Computed values

Ru3Ta in R-3m, no. 166, (0001) surface plane, 21.9 Å slab by GGA-PBEsol -> workfunction 4.7 eV
WMnCu6Se8 in P-4m2, no. 115, Bi substituting for Se (BiSe) (next to 3 Cu and 1 Mn), substitution level 1/16 by r²SCAN -> cell parameter a 7.935 Å, c lattice constant 5.607 Å, average distance from the impurity site to the 4 nearest atoms 2.698 Å, atomic volume change ΔΩ/Ω_0 1.157 %
Ruddlesden-Popper Cu2K3F7, neutral missing K atom (VK) (12-fold site), 24 atoms per supercell by HSE -> average DOS within approximately ±0.4 eV of the Fermi level 0.047 states/eV per atom, spin polarization P close to the Fermi level -99.98 %, total magnetic moment per cell 5 Bohr magnetons, highest spin moment of any atom 0.982 Bohr magnetons
Ti3Zn2O in P4132, (001) surface, 5.1 Å film by HISS -> workfunction 3.7 eV
ordered InAs0.5Sb0.5 in I-42d, no. 122, (110) surface plane, 13.4 Å slab by r²SCAN -> surface energy per unit area 0.5 J/m²
Rh2Pt in I4/mmm, (100) surface, 8.1 Å film by mBEEF (remark: doubtful: it includes the strain energy of another functional's geometry) -> surface energy per unit area 2.3 J/m²
Ti2NbP in Cmcm by r2SCAN+D3(BJ) -> ΔE_f -0.9 eV atom⁻¹
Ru2WV3 in Cmmm, no. 65, (010) surface plane, 19.1 Å slab by LDA (remark: doubtful: it includes the strain energy of another functional's geometry) -> surface energy per unit area 3.3 J/m²
In4SnMgSe8 in R3m, no. 160, neutral Sn-on-Se antisite (SnSe) (next to 3 In and 1 Mg), 28 atoms per supercell by HSE12s -> average DOS within approximately ±0.4 eV of the Fermi level 0.231 states/eV per atom
MoZrTe4 in Cm, no. 8, atomically thin sheet, 1-layer by rev-vdW-DF2 (remark: doubtful: the average over energy may be far from the value at the Fermi level itself, and can even change the other way) -> average DOS within approximately ±0.2 eV of the Fermi level 0.752 states/eV per atom
AlMnCr in I4mm, no. 107, (100) surface plane, 4.2 Å slab by GGA-PBEsol (remark: doubtful: the cell's symmetry or starting geometry may have kept it from a lower structure) -> surface energy per unit area 3.0 J/m²
AlTi3O in Cmcm, no. 63, neutral missing Al atom (VAl), 30-atom supercell, referenced to the pure elements by AM05 (remark: doubtful: it includes the strain energy of another functional's geometry) -> defect formation enthalpy ΔH_f 3.1 eV